DFT results

We ran harmonic transition-state theory on rev-vdW-DF2 on the reaction NH* → H* + N* on Si-terminated CoSi2(111) (remark: this method missed its lab check on barriers; the surface itself rearranges) and found that its log10 of the backward rate constant in s⁻¹ (300 °C, per site at unit coverages) is 3.6. When Rh5Mg2GeB2 [P4/mbm, tetragonal] (relaxed using the r2SCAN functional) is calculated with r2SCAN + SOC + Boltzmann transport with a constant relaxation time (remark: the same calculation in r2SCAN missed its lab check on Hall coefficients for a constant mean free path), the ordinary weak-field Hall coefficient at 295 K (negative if electron-like) (field along a) is 11.1 ×10⁻¹⁰ m³/C, the ordinary weak-field Hall coefficient at 295 K (negative if electron-like) (field along c) is 7.92 ×10⁻¹⁰ m³/C and the ordinary weak-field Hall coefficient at 295 K (negative if electron-like) (averaged over directions) is 10.1 ×10⁻¹⁰ m³/C. When the reaction Al(CH3CH(CH2)CH3)2(CH3)* → Al(CH3CH(CH2)CH3)2* + CH3* on Al-terminated γ-TiAl(110) is calculated with harmonic transition-state theory on RPBE//rev-vdW-DF2, the log10 of the backward rate constant in s⁻¹ (300 °C, per site at unit coverages) is 8.2 and the log10 of the reaction probability per collision from the gas (300 °C) is -9.9. When gaseous AgCl(NH3) (name: amminechlorosilver) is calculated with binary-encounter-Bethe (BEB) theory on Hartree-Fock orbitals with an ωB97M-V threshold (remark: not checked against measurements; Hartree-Fock's electronic state may differ from DFT's), the total electron-impact ionization cross section at 70 eV is 12.1 Å², the total electron-impact ionization cross section at 100 eV is 11.8 Å², the total electron-impact ionization cross section at 200 eV is 9.56 Å², the total electron-impact ionization cross section at 500 eV is 5.76 Å² and the total electron-impact ionization cross section at 1000 eV is 3.54 Å². We ran ωB97M-V/SMD//B3LYP-D4 on SiH(SiH3)2-F + H2O (aqueous Si-F cleavage assisted by HF, cluster model of halogen-etched Si) (1 M etchant, +3 explicit H2O, direct reaction, no adduct formed) (remark: this method missed its lab check) and found that its Gibbs energy barrier at 25 °C (largest rise from the reactants or any minimum reached first) is 67.2 kJ/mol, its log10 of the Eyring rate per bond in s⁻¹ (25 °C, 1 mol/L of etchant) is 1.0 and its log10 of the second-order Eyring rate constant per bond in L mol⁻¹ s⁻¹ (25 °C, dilute limit) is 1.0. When the removal of one surface atom as SiF2(g) on H-terminated Si(100)-(2×1), one H per dimer atom, with 5.1 HF per nm² adsorbed (1.18 nm^2 surface supercell) is calculated with r2SCAN+rVV10 (remark: not checked against measurements; a rebuilt layer, which a real surface needn't reach; an upper bound), the removal energy (at the easiest site found, with any ligands taken from the surface) is 2.25 eV. When the reaction toluidine → C7H8N* + H* (by N-H scission, opening one of the surface's Si-O bonds; toluidine = p-toluidine) on methylated amorphous SiO2 with 2.8 Si-CH3/nm² and 1.4 OH/nm² (model of SiOCH) (simulation cell cross-section 1.45 nm²) is calculated with HSE06-D3(BJ)//r2SCAN+rVV10 (remark: not checked against measurements; one patch of a glass that a learned potential made; the slab may have a lower form), the reaction energy (from the separated reactants to the adsorbed products) is 0.32 eV. We ran RPBE on r2SCAN+rVV10 geometries on one Mn atom on free-standing graphene with a 555-777 divacancy (remark: not checked against measurements; a lower path may be missing; assumes that the spin changes freely) and found that its barrier to pass through the sheet from where it lands is 2.82 eV. When Mo(CO)2* → Mo(CO)* + CO* on Si-terminated tetragonal MoSi2(112) is calculated with optB88-vdW//rev-vdW-DF2 (remark: this method puts whole depositions too far uphill), the reaction energy (each species adsorbed separately) is 1.20 eV. When *SiHOH → *OH + *SiH on the Si-terminated (110) facet of Mo3Si is calculated with rev-vdW-DF2 (remark: not checked against measurements), the reaction energy (each species adsorbed separately) is 0.27 eV. We ran r2SCAN + defect scattering theory on Zr(Mo) in molybdenum (Mo) [Im-3m, cubic] and found that its residual resistivity in the dilute limit is 1.21 μΩ cm per at.%. We ran RPBE//rev-vdW-DF2 on loss of hydrogen to the surface, cyclo[CH2CH2CH2CH2CH2CH2CHCH]* → cyclo[CH2CH2CH2CHCH2CH2CHCH]* + H*, on Al-terminated θ-CuAl2(001) and found that its activation barrier from the adsorbed reactant is 2.33 eV and its energy of the transition state relative to the gas-phase reactant is 2.14 eV.